[hybrid DFT (HSE06)] Pca2₁ ZrO2 with 12.5% Te on the cation sites, stress-free, one quasi-random Zr28Te4O64 cell (remark: not checked against measurements): polycrystalline bulk modulus in the Hill approximation = 184 GPa, shear modulus (Voigt–Reuss–Hill average) = 98 GPa
[HSE06 on r2SCAN geometries] amorphous InGaZnO_x (In/Ga/Zn molar ratio 1/2/1), In atom (bonded to 5 O at 2.03 to 2.26 Å), defect-free, quenched sample 4 (remark: such values missed their lab check, which had only other elements; a learned potential made the glass; the sign means little, as η is near 1): ¹¹⁵In quadrupolar coupling constant C_Q = 192 MHz
[DFT (r2SCAN)] 4H-SiC, carbon-on-silicon antisite defect adjacent to oxygen incorporated on the carbon sublattice, 4H polytype, charge +2, on the Si site with 4 C at 1.88 to 1.89 Å and the C site with 4 Si at 1.88 to 1.90 Å (remark: such values missed their lab check): C 1s XPS binding energy shift from the pristine host (initial-state approximation, one atom 1.4 Å away from the defect center) = 4.63 eV, initial-state ΔE_B(C 1s), defective minus perfect crystal, for a single atom 2.1 Å from the defect centre (lower signed value of 2 site types there) = 1.93 eV, carbon 1s initial-state chemical shift in binding energy, referenced to the perfect lattice and averaged over the 2 atoms in the higher-valued of 2 distinct sets lying 2.1 Å from the centre of the defect = 2.01 eV, initial-state chemical shift of the C 1s binding energy with respect to the defect-free host, averaged over 2 atoms located 3.2 Å from the center of the defect = 0.93 eV, initial-state chemical shift of the C 1s binding energy with respect to the defect-free host, averaged over 2 atoms located 3.7 Å from the center of the defect = 0.73 eV, initial-state chemical shift of the C 1s binding energy with respect to the defect-free host, averaged over 2 atoms located 4.0 Å from the center of the defect = 0.67 eV
[a mean-field microkinetic model on r2SCAN+rVV10//rev-vdW-DF2 (worse than guessing on published processes)] thermal ALD cycle MoO2I2 / purge / B2H6 / purge for Mo on Mo(110), doses: 10 Pa for 2 s then 100 Pa for 10 s, with 5 s purges (remark: this model missed its lab check; saturation is unsure, as dense layers rebuild the surface; no growth of Mo, with solid B6O favoured; that may be false, as this functional puts deposition too far uphill): net growth per cycle (GPC) of Mo at 100 °C = 0.00 atoms/nm²
[ωB97M-V//ωB97X-D3(BJ)] abstraction reaction WOCl4 + SiH3 → WOCl3 + SiH3Cl in the gas phase (remark: this method missed its lab check on transition metals' reaction enthalpies; strong spin-orbit coupling is left out): 298 K reaction enthalpy = -191.6 kJ/mol, reaction Gibbs energy Δ_rG at 100 °C and 1 bar = -202.7 kJ/mol, reaction Gibbs energy Δ_rG at 200 °C and 1 bar = -205.2 kJ/mol, reaction Gibbs energy Δ_rG at 300 °C and 1 bar = -207.5 kJ/mol, reaction Gibbs energy Δ_rG at 400 °C and 1 bar = -209.7 kJ/mol
[RPBE+D4] C impurity at the coincidence-matched Rh(111)/bilayer-graphene heterointerface, one solute atom per 0.81 nm², matched at 13:16 surface cells, rotated by 13.9°, graphene strained by -1.6% and -1.6% (remark: not checked against measurements; an idealized interface, with no sites tried inside the graphene): impurity segregation energy at the preferred site with respect to an interstitial position in bulk Rh (negative = exothermic) = -0.41 eV
[DFT (LDA)] Mg-doped monoclinic HfO2 (P21/c) with Mg on 3.12% of cation sites and charge-compensating vacancies on 1.56% of O sites, stress-free, one quasi-random Hf31MgO63 cell (remark: not checked against measurements): shortest pseudocubic lattice parameter = 5.053 Å, intermediate-length cell edge in the pseudocubic setting = 5.133 Å, max(a_pc, b_pc, c_pc) = 5.216 Å
[RPBE ΔSCF on r2SCAN+rVV10 geometries] bare Cu(111), Si atom (in Cl2HSi; bonded to H and 2 Cl, and to 3 Cu of the surface) of reacted SiHCl3 (split into Cl2HSi (on Cu) and Cl (on Cu)), coverage 1.14 per nm² (remark: not checked against measurements; other products may be lower): ΔE_B(Si 2p3/2) with Φ of the adsorbate-free surface added, referenced to the Si site bonded to H and 3 Cl in gaseous SiHCl3 = -3.91 eV
[transition-state theory on HSE06-D3(BJ)//r2SCAN+rVV10] amorphous HfO2 film surface with an areal OH density of 6.7/nm², reaction O-H* + Hf(NMe2)4 → O-Hf(NMe2)3* + HNMe2 (Hf(NMe2)4 = tetrakis(dimethylamido)hafnium) at a full inhibitor layer of methoxytrimethylsilane (bound by SiMe3(OMe) + H* → SiC3H9* + CH4O; 2.5 per nm²), 1.19 nm² cell, gas at 10 Pa (remark: not checked against measurements; a surface atom is drawn up, over an unknown barrier; one patch of a glass that a learned potential made; the top may be a constrained point on the way into the layer; with estimated vibrations): log₁₀ of the net reaction rate per surface site (s⁻¹) at 150 °C, side reactions ignored = -13.7, log₁₀ of the net reaction rate per surface site (s⁻¹) at 250 °C, side reactions ignored = -12.1, log₁₀ of the net reaction rate per surface site (s⁻¹) at 350 °C, side reactions ignored = -11.0
[HISS] N on O's site in amorphous In-Ga-Zn oxide (In:Ga:Zn = 2:3:1), at an O site originally bonded to Ga at 1.94 Å, Ga at 2.06 Å, In at 2.23 Å, In at 2.37 Å (remark: a learned potential made the glass; not checked against measurements, and a related check on crystals missed; a single hole may be bound too weakly; one site in one model): effective electron correlation energy (U) = -0.87 eV
[DFT (LDA)] Pca2₁ ZrO2 with 6.25% Ti on the cation sites, (001) film at +1% biaxial strain, one quasi-random Zr30Ti2O64 cell, single domain, axis 1 the long one and 3 along the polarization as counted from fluorite (remark: not checked against measurements): elastic stiffness constant C44 = 81 GPa, elastic stiffness constant C55 = 74 GPa, elastic stiffness constant C66 = 115 GPa
[LDA on rescaled PBEsol geometries] NiSi2, (223) surface, fluorite structure, unreconstructed, terrace ending in a whole Si-Ni-Si layer, vicinal to (111), lowest-energy edge termination in PBEsol at midway chemical potentials, whose least coordinated atom is Si with 5 neighbours, stoichiometric (remark: not checked against measurements): surface energy σ = 1.47 J/m2
[DFT-PBEsol] (Ca, Ta) co-doped rutile TiO2 with 1 Ca and 2 Ta on Ti sites in 16 formula units, lowest arrangement found, stress-free, space group P1, the ideal rutile cell's axes a ≤ b (remark: not checked against measurements; the rutile cell can't hold a distortion that may lower it; functionals disagree on how polar it is; undoped rutile TiO2 comes out much too soft; includes local shifts around the defects): average a-axis polar displacement of titanium atoms = 0.034 Å, average b-axis polar displacement of titanium atoms = 0.031 Å, average polar shift of Ti in the c direction = 0.042 Å
[ωB97M-V/C-PCM//B3LYP-D4 with no outer waters and a literature proton hydration energy] aqueous half-reaction [Ru(OH)4(H2O)2] + e⁻ ⇌ [Ru(OH)4(H2O)2]⁻ (remark: the same calculation in ωB97M-V/SMD missed its lab check): standard reduction potential vs. SHE = -0.07 V
[rev-vdW-DF2//r2SCAN+rVV10] AlMe2Cl adsorbed on AlN(0001), with NH2 on three in four of the top Al atoms and NH3 on the rest, coverage 1.00 per nm², intact (remark: not checked against measurements; the slab has an unscreened polarization field; counts from the monomer, though the vapour can be largely dimers): adsorption energy, negative when adsorption is favourable = -1.18 eV
[HSE06 on r2SCAN geometries] amorphous InGaZnO_x (In/Ga/Zn molar ratio 1/1/2), O atom (bonded to 1 In and 3 Zn; 3.43 Å from the defect) at interstitial H (charge -1; as a hydroxyl; nearest metals Ga at 2.3 Å, Zn at 2.4 Å, Zn at 2.5 Å, Zn at 2.5 Å and In at 3.1 Å) (remark: such values missed their lab check; a learned potential made the glass; it may ionize in a larger cell; metals trap two of the electrons, and in HSE06 such forms are almost never as stable as charge +1): C_Q(¹⁷O) = -2.14 MHz
[harmonic transition-state theory on RPBE//rev-vdW-DF2] surface reaction MoBr4* + Si* → MoBr3* + SiBr* on the Si-terminated (112) surface of tetragonal MoSi2 (remark: the surface itself rearranges; a lower path, on which other bonds change too, may exist): log10 k_b (s⁻¹ per site, unit coverages) at 300 °C = -10.2
[rev-vdW-DF2] dissociation step Mo(NH)Br4(ad) → MoBr4(ad) + NH(ad) on β-Mo2N(001) with mixed Mo/N termination (remark: further bonds break past the saddle): length of the breaking Mo-N bond in the transition state = 2.85 Å, transition-state imaginary-mode wavenumber with immobile slab atoms, sign dropped = 280 cm^-1, q_Bader(ads) at the TS = -1.77 e, ZPE correction to E_a,fwd = -0.05 eV
[r2SCAN+rVV10] BCl3 adsorbate on the (0001) surface of α-quartz SiO2 with a geminal silanol coverage of 9.7 per nm², coverage 0.70 per nm², intact: surface deformation energy = 0.60 eV, adsorbate deformation energy = 1.12 eV, interaction energy of adsorbate and substrate frozen in their adsorbed geometries = -2.42 eV, nonlocal vdW term of the adsorption energy = -0.30 eV, zero-point energy change upon adsorption (ΔZPE) = 0.03 eV, highest harmonic ν̃ of the adsorbate = 800 cm^-1
[rev-vdW-DF2] N in place of one Rh atom 2.3 Å below the Al/Rh-terminated RhAl(110) surface, N relaxes off the site (remark: metastable, as the impurity lies lower away from the site): height of the nitrogen atom over the uppermost atoms of the pristine surface = -3.01 Å, off-site displacement of N = 1.12 Å, nearest-neighbor N–Al distance = 1.97 Å, nearest-neighbor N–Rh distance = 2.10 Å, Bader charge on N = -2.04 e, maximum host-atom displacement Δr_max = 0.26 Å
[scalar-relativistic r2SCAN] an isolated pair of neutral F and Mo atoms, lowest electronic state found: energy spacing of the two most stable electronic configurations identified at an interatomic distance of 1.3 Å = 0.15 eV, energy spacing of the two most stable electronic configurations identified at an interatomic distance of 1.4 Å = 0.39 eV, energy spacing of the two most stable electronic configurations identified at an interatomic distance of 1.5 Å = 0.82 eV
[transition-state theory on HSE06-D3(BJ)//r2SCAN+rVV10] otherwise hydrogen-terminated Si(001)-2×1 surface, reaction SnH2* → Sn* + H2(g) (elimination from an adsorbed fragment; the group's H leaves with one of its own H atoms) bridging neighbouring atoms of two dimers in one row (Si and Si), 2.36 nm² cell (remark: not checked against measurements): log₁₀(k/s⁻¹) for barrier crossing at 400 °C = 1.2, log₁₀(k/s⁻¹) for barrier crossing at 600 °C = 4.0, log₁₀(k/s⁻¹) for barrier crossing at 800 °C = 5.8, log₁₀(k/s⁻¹) for barrier crossing at 1000 °C = 7.0
[PBEsol ΔSCF on HSE06 geometries] SiO2 on Si0.75Ge0.25(110) strained to Si, Si atom (bonded to 3 O at 1.62 to 1.64 Å and 1 Si at 2.54 Å; 1.4 Å from the defect's centre; 2.2 Å into the amorphous SiO2 from the interface) at an O vacancy (charge 0; 0.9 Å into the amorphous SiO2 from the interface) in a stack (remark: atoms' shifts narrowly missed their lab check; one small model of the interface; the frozen core made Si's shifts 12% too large in test molecules; includes this model's interface dipole): Si 2p XPS peak shift towards higher binding energy from the mean peak position inside defect-free Si0.75Ge0.25 = 2.56 eV, Si 2p ΔBE (initial-state part, ref. mean BE inside Si0.75Ge0.25 without the defect) = 1.49 eV, total Si 2p BE shift minus its initial-state part (ref. mean line inside defect-free Si0.75Ge0.25) = 1.07 eV
[r2SCAN molecular dynamics] Al2O3, O primary knock-on atom (PKA), corundum structure, bonded to 4 Al, 190-atom cell at 0 K, kicked about 3° off [10-10], 39° from pointing at a bonded neighbour, on a line that passes 0.2 Å from the O atom 2.9 Å ahead, one trajectory after a recoil of 56.3 eV: E_kin of the PKA at 2.59 fs = 51.25 eV, E_kin of the PKA at 3.91 fs = 45.22 eV, E_kin of the PKA at 5.78 fs = 39.68 eV, E_kin of the PKA at 8.32 fs = 34.10 eV, E_kin of the PKA at 12.29 fs = 20.96 eV, E_kin of the PKA at 18.98 fs = 10.52 eV